Task: estimate the r2SCAN meta-GGA result for Ba2Pt6InAs (R-3m).
Answer: total DOS at the Fermi energy calculated with SOC 0.47 per eV per atom

Task: estimate the r2SCAN meta-GGA result for cubic Ti6AuSn (Pm-3).
Answer: electric field gradient Vzz at Ti -2.60 ×10²¹ V/m², asymmetry parameter of the electric field gradient at Ti 0.83, magnitude of CQ(Ti) 15.5 MHz, highest NQR transition frequency for Ti 3.08 MHz, electric field gradient Vzz at Sn -0.32 ×10²¹ V/m² and asymmetry parameter of the electric field gradient at Sn 0.55

Task: estimate the r2SCAN meta-GGA result for Hf3Ti2Ge3 (P63/mcm).
Answer: Ge 4p PDOS per atom integrated over occupied states 3.1 and germanium 4p band centre (filled states only, Fermi level at zero) -3.26 eV

Task: estimate the r2SCAN meta-GGA result for tetragonal ordered ScPd2Ga0.5Al0.5 (P4/mmm).
Answer: electric field gradient Vzz at Pd 0.02 ×10²¹ V/m², electric field gradient Vzz at Ga 0.14 ×10²¹ V/m², asymmetry parameter of the electric field gradient at Ga 0.00, magnitude of CQ(Ga) 0.567 MHz, highest NQR transition frequency for Ga 0.284 MHz and electric field gradient Vzz at Al -0.03 ×10²¹ V/m²

Task: estimate the r2SCAN meta-GGA result for orthorhombic Ni8AlP2 (Immm).
Answer: electric field gradient Vzz at Al 0.55 ×10²¹ V/m², asymmetry parameter of the electric field gradient at Al 0.10, magnitude of CQ(Al) 1.94 MHz, highest NQR transition frequency for Al 0.582 MHz, electric field gradient Vzz at P -2.04 ×10²¹ V/m² and asymmetry parameter of the electric field gradient at P 0.75

Task: estimate the r2SCAN meta-GGA result for tetragonal Sc2FeAu (P4/mmm).
Answer: volume 17.8 Å³/atom

Q: What does r2SCAN meta-GGA give for trigonal Y2Au6In (P-3m1)?
A: The total DOS at the Fermi energy calculated with SOC is 0.39 per eV per atom.

Task: estimate the HSE06 hybrid DFT result for triclinic C10H10CaO8S2 (P-1).
Answer: calculated VBM–CBM gap 3.72 eV

Task: estimate the r2SCAN meta-GGA result for orthorhombic LaAuIn4 (Cmcm).
Answer: spectral width of the hyperbolic regime 0.00 eV and mean imaginary part of the interband dielectric function from 800 to 2500 nm 55

Q: What does r2SCAN meta-GGA give for monoclinic Sc4GeAs2Se (P2/m)?
A: The ħω_p is 2.28 eV, the root-mean-square Fermi velocity is 5.22 ×10⁵ m/s, the resistivity–mean free path product (ρλ) is 53.3 ×10⁻¹⁶ Ω m², the smallest intraband plasma frequency is 2.02 eV, the ωp,max is 2.60 eV and the figure of merit ρλ along the optimal transport axis is 46.7 ×10⁻¹⁶ Ω m².

Q: What does r2SCAN+rVV10 give for monoclinic ammonium lithium monofluorophosphate (P21/c)?
A: The stiffness matrix element C11 is 91.2 GPa, the stiffness matrix element C12 is 38.3 GPa, the stiffness matrix element C13 is 36.9 GPa, the stiffness matrix element C22 is 71.1 GPa, the stiffness matrix element C23 is 30.7 GPa and the stiffness matrix element C33 is 60.4 GPa.

Task: estimate the r2SCAN meta-GGA result for tetragonal Sr2In7Sn (P-4m2).
Answer: spectral position of the reflectivity minimum 610 nm and minimum reflectance of the dip 57 %

Task: estimate the r2SCAN+rVV10 shifted to the HSE06 gap result for tetragonal Rb4TlCl5 (I4/m).
Answer: direct absorption onset at α = 1 μm⁻¹ 5.10 eV, calculated offset of the absorption onset above the band gap 0.02 eV, direct absorption onset at α = 10 μm⁻¹ 5.10 eV, coefficient of direct absorption for 589 nm light 0.00 per μm and theoretical maximum power conversion efficiency of a 0.5 μm thick solar cell from direct absorption 0.0 %

Task: estimate the r2SCAN meta-GGA result for SmPtSn (Pnma).
Answer: spectral width of the hyperbolic regime 0.00 eV and mean imaginary part of the interband dielectric function from 800 to 2500 nm 24

Q: What does r2SCAN+U shifted to the HSE06 gap give for rhombohedral FeTi3V2(PO4)6 (R3)?
A: The n(0) is 2.00, the high-frequency dielectric constant ε∞ is 4.00, the real part of the complex refractive index at 589 nm is 1.72, the optical anisotropy Δn in the long-wavelength limit is 0.294, the double refraction for 589 nm light is 0.352 and the direct absorption onset at α = 1 μm⁻¹ is 1.10 eV.

Q: What does r2SCAN+rVV10 give for monoclinic C12H24CaCl2N6O7 (C2)?
A: The stiffness matrix element C44 is 6.9 GPa, the stiffness matrix element C55 is 7.5 GPa, the stiffness matrix element C66 is 9.0 GPa, the stiffness matrix element C15 is -5.7 GPa, the stiffness matrix element C25 is -1.4 GPa and the stiffness matrix element C35 is -4.0 GPa.